Computed values

(010) orthorhombic O₇SeTe₂ surface (Pmn2₁, orthorhombic), O termination above Se, 2 O and O, from the bulk band edges
functional: r2SCAN+rVV10
electron affinity: 4.7 eV